Computed values

Calculations on Va_O in cubic Y2O3 (charge +1, spin 1/2, about C1 symmetry, nucleus: Y with 5 O at 2.17 to 2.27 Å, 4.23 Å from the atom with the most spin) with PBEsol on HSE06 geometries (remark: hardly checked against measurements for such a metal; the orbital term is left out, and may be large; the isotropic part lacks core polarization) yield an isotropic hyperfine constant a of yttrium-89 of -45.6 MHz and an axial component b of the ⁸⁹Y hyperfine tensor (where A∥ = a + 2b) of -5.10 MHz.